Calculated properties

We ran r2SCAN with HSE06 band edges on interstitial H in NaAgZnF<sub>4</sub> in Imma (in the growth environment that most promotes this defect) and found that its energy of defect formation with the Fermi level at the gap centre is 1.55 eV. We ran hybrid DFT (HSE06) on the (010) surface of K3GdAs2S8 in C2/c (ending in half a plane of K over KS2, from the bulk band edges) and found that its CBM depth below vacuum is 2.45 eV. We ran r2SCAN with HSE06 band edges on N on C's site in 4H-SiC in P63mc (site 2b at 1/3 2/3 0.44, in the growth that favours it most) (remark: further charges may be stable) and found that its defect formation energy of the +1 charge state for E<sub>F</sub> at the valence band edge is -1.30 eV, its defect formation energy of the 0 charge state for E<sub>F</sub> at the valence band edge is 1.79 eV and its defect formation energy of the -1 charge state for E<sub>F</sub> at the valence band edge is 5.49 eV. We ran r2SCAN with HSE06 band edges on a S-on-Zn antisite in MgZn<sub>3</sub>S<sub>4</sub> in P-43m and found that its ε(1−/2−) − E<sub>v</sub> is 2.44 eV and its E<sub>c</sub> − ε(1−/2−) is 1.13 eV. When C₅H₆AgN₃O₃ in P1, #1 is calculated with r2SCAN+rVV10, the E<sub>exfol</sub> is 20.8 meV/Å², the E<sub>exf</sub> is 30 meV/atom, the exfoliation energy without layer relaxation is 25.4 meV/Å², the vacuum level difference between the two sides of the monolayer is 0.14 eV and the geometric thickness of one layer (without vdW radii) is 7.15 Å. We ran r2SCAN with HSE06 band edges on Fe replacing Zn in CdZn<sub>4</sub>Se<sub>5</sub> in I-4m2 (Wyck. 4e, frac. coords [0, 0, 0.39]) and found that its luminescence band width at room temperature for capture of an electron by the defect with charge +1 is 0.26 eV. When Si replacing O in polar orthorhombic ZrO<sub>2</sub> (site 4a: 0.13 0.43 0.36) is calculated with r2SCAN with HSE06 band edges (remark: further charges may be stable), the unpaired electron number in the q = +4 state is 0.00, the unpaired electron number in the q = +2 state is 0.00, the unpaired electron number in the q = +1 state is 1, the unpaired electron number in the q = 0 state is 0.00 and the unpaired electron number in the q = -2 state is 0.00. When Mg replacing Y in Sr<sub>2</sub>YAlTe<sub>5</sub> in Cmc2<sub>1</sub> is calculated with r2SCAN+rVV10 with HSE06 band edges (remark: further charges may be stable), the unpaired electron number in the q = 0 state is 1 and the unpaired electron number in the q = -1 state is 0.00. When a Sn-on-Sr antisite in SrSnO<sub>3</sub> in Cmcm (in the growth environment that most promotes this defect) is calculated with r2SCAN with HSE06 band edges, the energy of defect formation with the Fermi level at the gap centre is 0.24 eV. When the C<sub>8</sub>H<sub>10</sub>K<sub>4</sub>O<sub>13</sub> (001) surface in C2 (outermost layer H, subsurface KO<sub>2</sub>, from the bulk band edges) is calculated with r2SCAN+rVV10, the ionisation energy is 5.98 eV. When the TeSe<sub>2</sub> (100) surface in C2/m (outermost layer Se, subsurface Te, from the bulk band edges) is calculated with hybrid DFT (HSE06), the CBM depth below vacuum is 4.13 eV. We ran hybrid DFT (HSE06) on a Ca-on-Sb antisite in CaAgSbTe<sub>3</sub> in P2<sub>1</sub>/m and found that its ε(0/1−) − E<sub>v</sub> is 0.00 eV and its E<sub>c</sub> − ε(0/1−) is 1.22 eV.